First-principles data

A substitutional Cl impurity at the S site (ClS) (next to 1 Li) in Li2ThTl2S4 (space group C2/m) (1 out of 16) was studied in DFT (r2SCAN), where its lattice constant a equals 15.02 Å, its lattice constant b equals 4.180 Å, its lattice constant c equals 7.503 Å, its mean distance from the doped site to its nearest neighbour equals 2.484 Å and its change in volume per atom equals 0.741 %. La6ZnBi2 (space group P-62m) was studied in DFT (r2SCAN), where its lattice constant a equals 8.726 Å and its lattice constant c equals 4.532 Å. Within DFT (PBEsol), a substitutional Ag impurity at the vanadium site (Ag_V) in tetragonal zircon BiVO4 (space group I41/amd) (1 out of 6) is found to have a lattice constant a of 7.235 Å, a lattice constant c of 6.533 Å, a mean distance from the doped site to its 4 nearest neighbours of 1.977 Å and a change in volume per atom of 0.084 %. Pd3Cu2 (space group C2/m) was studied in DFT (PBEsol), where its lattice constant a equals 4.647 Å, its lattice constant b equals 2.689 Å, its lattice constant c equals 10.84 Å, its density equals 11.06 g/cm³, its mean distance to the nearest neighbour equals 2.569 Å and its mean distance from Pd to its 12 nearest neighbours equals 2.703 Å. Within DFT (PBEsol), a thin (001)-oriented layer of Ir2O2F3 (ca. 11 Å thick, in the ordered crystal's own setting) is found to have a lattice constant a of 4.653 Å, a lattice constant b of 6.654 Å, a mean distance to the nearest neighbour of 1.948 Å and a height between the outermost atoms of 10.95 Å. Within DFT (r2SCAN), ZnGaAlS4 (space group I-4) is found to have a lattice constant a of 5.306 Å and a lattice constant c of 10.39 Å. Within DFT (r2SCAN), a substitutional As impurity at the Al site (AsAl) in alpha-Ti3AlC2 (1 out of 8) is found to have a lattice constant a of 3.074 Å, a lattice constant c of 18.46 Å, a mean distance from the doped site to its 12 nearest neighbours of 2.954 Å and a change in volume per atom of -0.618 %. LaTiSb2 (space group P4/nmm) was studied in DFT (r2SCAN), where its lattice constant a equals 4.305 Å and its lattice constant c equals 11.53 Å.